Within DD-RSH-CAM, a W substitutional on Zn (W(Zn)) in inverse spinel Zn2SnO4 in P4122 (site 4a, first coordination shell 6 × O, average site–O distance 2.13 Å) (remark: a lower state may be missing) is found to have a 300 K emission peak width (FWHM) for capture of a CBM electron by the +4 charge state of 0.72 eV.

Within DD-RSH-CAM, a vanadium substitutional on Si in zircon (ZrSiO4) (remark: this method missed its lab check on levels) is found to have a 300 K emission peak width (FWHM) for capture of a CBM electron by the +1 charge state of 0.92 eV.

Interstitial C in Al7BN8 in Cm (an ordered alloy) was studied in HSE (remark: a lower state may be missing; a charge may not be stable; this method missed its lab check on levels), where its 300 K emission peak width (FWHM) for capture of a CBM electron by the +2 charge state equals 0.93 eV.

A Pb substitutional on Ga (Pb(Ga)) in luzonite Ga0.75Al0.25As in P-43m (ordered alloy) was studied in DD-RSH-CAM (remark: this method missed its lab check on levels), where its emission FWHM at 300 K for hole capture in charge state 0 equals 0.22 eV.

A Pd substitutional on Ti (Pd(Ti)) in macedonite (PbTiO3) was studied in HSE, where its 300 K emission peak width (FWHM) for capture of a CBM electron by the -1 charge state equals 0.69 eV.

Within HSE, a Rh substitutional on Nb (Rh(Nb)) in B-Nb2O5 in C2/c (remark: a charge may not be stable) is found to have a 300 K emission peak width (FWHM) for capture of a CBM electron by the -1 charge state of 0.68 eV.

A Re substitutional on Zr (Re(Zr)) in ordered Hf0.5Zr0.5O2 in P-1 (ordered alloy) was studied in DD-RSH-CAM, where its emission FWHM at 300 K for hole capture in charge state 0 equals 0.77 eV.

Within HSE, a Fe substitutional on Ge (Fe(Ge)) in rutile GeO2 in P42/mnm (remark: this method missed its lab check on levels) is found to have a 300 K emission peak width (FWHM) for capture of a CBM electron by the +1 charge state of 0.56 eV.

A Ta interstitial defect (Ta(i)) in cubic ordered AlSb0.125As0.875 in F-43m (ordered alloy) was studied in HSE (remark: a lower state may be missing; this method missed its lab check on levels), where its emission FWHM at 300 K for hole capture in charge state +1 equals 0.23 eV.

Within DD-RSH-CAM, a Li substitutional on Ge (Li(Ge)) in cristobalite-like GeSe2 in I-42d (remark: a charge may not be stable) is found to have a 300 K emission peak width (FWHM) for capture of a CBM electron by the 0 charge state of 0.44 eV.

Au on Hf's site in HfSiO4 in I41/amd was studied in DD-RSH-CAM, where its 300 K emission peak width (FWHM) for capture of a CBM electron by the -1 charge state equals 0.83 eV.

A La substitutional on Ba (La(Ba)) in rhombohedral BaTiO3 was studied in HSE (remark: not converged with the cell's size; this method missed its lab check on levels), where its emission FWHM at 300 K for hole capture in charge state 0 equals 0.71 eV.

A W substitutional on In (W(In)) in cubic ordered In0.25Al0.75P in P-43m (ordered alloy) was studied in DD-RSH-CAM, where its emission FWHM at 300 K for hole capture in charge state 0 equals 0.26 eV.

A Ru substitutional on Al (Ru(Al)) in cubic ordered AlSb0.75As0.25 in P-43m (ordered alloy) was studied in HSE, where its 300 K emission peak width (FWHM) for capture of a CBM electron by the +1 charge state equals 0.20 eV.

A Mn interstitial defect (Mn(i)) in cubic ordered ZnSe0.25S0.75 in P-43m (ordered alloy) was studied in DD-RSH-CAM (remark: a lower state may be missing; this method missed its lab check on levels), where its emission FWHM at 300 K for hole capture in charge state +1 equals 0.60 eV.

A Rh substitutional on Zn (Rh(Zn)) in cubic ordered Mg0.25Zn0.75Se in P-43m (ordered alloy) was studied in HSE, where its emission FWHM at 300 K for hole capture in charge state -1 equals 0.33 eV.

Sc on Zn's site in zinc-blende ZnS in F-43m was studied in DD-RSH-CAM (remark: this method missed its lab check on levels), where its emission FWHM at 300 K for hole capture in charge state 0 equals 0.34 eV.

Within DD-RSH-CAM, a Ta substitutional on Mg (Ta(Mg)) in cubic ordered Mg0.125Zn0.875Se in F-43m (ordered alloy) is found to have a 300 K emission peak width (FWHM) for capture of a CBM electron by the +2 charge state of 0.29 eV.

Within DD-RSH-CAM, a Sn substitutional on P (Sn(P)) in tetragonal ordered In0.5Al0.5P in P-4m2 (remark: this method missed its lab check on levels) is found to have a 300 K emission peak width (FWHM) for capture of a CBM electron by the 0 charge state of 0.30 eV.

Within HSE, an Ir substitutional on Sc (Ir(Sc)) in monoclinic ordered Sc0.125Al0.875N in Cm (ordered alloy) is found to have a 300 K emission peak width (FWHM) for capture of a CBM electron by the +1 charge state of 0.63 eV.

A Rh substitutional on Mo (Rh(Mo)) in 2H-MoSe2 in P63/mmc was studied in HSE, where its emission FWHM at 300 K for hole capture in charge state -1 equals 0.17 eV.

Pd on Y's site in YAl3N4 in Cm (an ordered alloy) was studied in DD-RSH-CAM, where its emission FWHM at 300 K for hole capture in charge state -1 equals 0.48 eV.

Ir on B's site in BN in F-43m was studied in HSE, where its 300 K emission peak width (FWHM) for capture of a CBM electron by the +1 charge state equals 0.59 eV.

A Re substitutional on Y (Re(Y)) in rhombohedral YOF in R-3m was studied in DD-RSH-CAM (remark: a charge may not be stable), where its emission FWHM at 300 K for hole capture in charge state +1 equals 0.94 eV.